First-principles data

vdW-DF2 gives K₃Ag₂AuAs₂ (space group P1) (remark: doubtful: it includes the strain energy of another functional's geometry) an E_f of -0.5 eV/atom.
vdW-DF-C09 predicts that LaScH2I4 (space group C2/m) (remark: doubtful: it includes the strain energy of another functional's geometry) has an E_f of -1.7 eV/atom.
hybrid DFT (HSE06) predicts that LiSc₂NbO₆ (space group R3) has an E_f of -3.2 eV/atom.
PET-OMat-S (machine-learned potential) gives La3Co7Pd2 (space group R-3m) an E_f of -0.1 eV/atom.
BEEF-vdW predicts that HfMo3Se2Te6 (space group P3m1) has an E_f of -0.4 eV/atom.
hybrid DFT (HSE06) gives CaBi2TiO6 (space group P-6m2) an E_f of -1.9 eV/atom.
DFT (r2SCAN) predicts that Au₃Te₆BrCl₂ (space group P1) (remark: doubtful: it includes the strain energy of another functional's geometry) has an E_f of -0.3 eV/atom.
DFT (r2SCAN) gives HfCu₄Zn (space group F-43m) an E_f of -0.2 eV/atom.
WC gives Cs3RbNa2BiAs (space group P3m1) (remark: doubtful: it includes the strain energy of another functional's geometry) an E_f of -0.4 eV/atom.
DFT (r2SCAN) gives CoIn2 (space group Fm-3m) (remark: doubtful: a missing or small moment may come from starting with too little spin, or none) an E_f of 0.1 eV/atom.
hybrid DFT (HSE06) gives In₅Al₃PSb₇ (space group Pmm2) (remark: doubtful: it includes the strain energy of another functional's geometry) an E_f of -0.2 eV/atom.
DFT (r2SCAN) predicts that Li3BiS4 (space group I4/mmm) has an E_f of -0.8 eV/atom.
DFT (PBEsol) predicts that LiMnBi (space group P4/nmm) (remark: not the ground state) has an E_f of 0.1 eV/atom.
PET-OMAD-S (machine-learned potential) predicts that Ag₂Si₃ (space group P6₃/mmc) has an E_f of 0.3 eV/atom.
DFT (r2SCAN) gives MnPd₃PtNi₃ (space group P-4m2) (remark: doubtful) an E_f of -0.1 eV/atom.
r2SCAN-L predicts that La6HfSc2 (space group C2/m) (C2/m order with 33% unlike pairs) (remark: doubtful: it includes the strain energy of another functional's geometry) has an E_f of 0.1 eV/atom.
PET-MAD-S 1.6 (machine-learned potential) predicts that FrKNaSb (space group P-3m1) has an E_f of -0.5 eV/atom.
hybrid DFT (HSE06) gives Cs₂MgSi (space group Cmcm) an E_f of 0.1 eV/atom.
hybrid DFT (HSE06) predicts that Ru₂CoNiAl₄ (space group Immm) (remark: doubtful: it includes the strain energy of another functional's geometry) has an E_f of -0.8 eV/atom.
MACE-MPA-0 (machine-learned potential) predicts that PtNi₂ (space group P-3m1) has an E_f of 0.0 eV/atom.
DFT (PBEsol) gives Pb4SnS4Te (space group I4mm) an E_f of -0.5 eV/atom.
DFT (r2SCAN) gives BaRh2O6 (space group P-31m) an E_f of -1.4 eV/atom.
PET-OMat-S (machine-learned potential) gives V₆CSe₂ (space group C2/m) an E_f of -0.4 eV/atom.
r2SCAN+rVV10 gives Pb₃FeNb₂O₉ (space group P-3m1) (remark: doubtful: it includes the strain energy of another functional's geometry) an E_f of -2.1 eV/atom.